Calculated properties

Q: What does DFT-r2SCAN give for H diffusion along the Σ7 (0001) twist grain boundary in hcp Ru (remark: this method missed its lab check)?
A: The interstitial H migration energy along [3-1-20] is 0.60 eV and the interstitial H migration energy along [-15-40] is 0.60 eV.

Q: What does RPBE give for H diffusion along the coincidence interface of Rh(111) with Ta-terminated WC-type TaN(0001) (matched at 16:13 surface cells, rotated by 13.9°, TaN strained by 1.5% and 1.5%) (remark: the same calculation in r2SCAN missed its lab check; an idealized interface)?
A: The interstitial H migration energy along [-101] is 0.58 eV and the interstitial H migration energy along [1-21] is 0.58 eV.

Q: What does DFT-r2SCAN give for H GB diffusion, Σ13 (510)[001] symmetric tilt boundary in bcc Mo (remark: this method missed its lab check)?
A: The interstitial H migration energy along [001] is 0.33 eV and the interstitial H migration energy along [1-50] is 1.19 eV.

Q: What does DFT-r2SCAN give for H diffusion along the coincidence interface of Mo(110) with bcc Ta(110) (surface cell ratio 9:8, misorientation 19.5°, Ta strain ε1 = 1.1%, ε2 = 1.1%) (remark: this method missed its lab check; an idealized interface; the defect probably lies lower away from the interface; an atom of the conductor has entered the other material)?
A: The interstitial H migration energy along [-111] is 0.32 eV and the interstitial H migration energy along [1-12] is 0.32 eV.